First-principles data

PBEsol predicts that YZrAs [P4/nmm, tetragonal] has a DOS within ~0.2 eV of EF of 0.899 states/eV per atom, a VRH shear modulus G of 51.21 GPa, a Hill-averaged Young's modulus of 131.3 GPa, a C11 of 137.9 GPa, a C12 of 94.83 GPa and a C13 of 61.73 GPa.
r²SCAN gives BaScPdCd [R3m, rhombohedral] a DOS within ~0.2 eV of EF of 0.970 states/eV per atom and a mean Fermi velocity ⟨vF⟩ of 2.725 10⁵ m/s.
optPBE-vdW gives ScZrN2 [P4/mmm, tetragonal] a DOS within ~0.2 eV of EF of 0.232 states/eV per atom and a mean Fermi velocity ⟨vF⟩ of 8.413 10⁵ m/s.
r²SCAN+D3(BJ)-ATM+SOC gives YRhC2 [Amm2, orthorhombic] (-2% uniaxial strain parallel to [010]) a DOS within ~0.2 eV of EF of 0.176 states/eV per atom, an energy relative to the unstrained structure of 3.694 meV per atom and a stress along the uniaxial loading direction (positive for tension) of -4.460 GPa.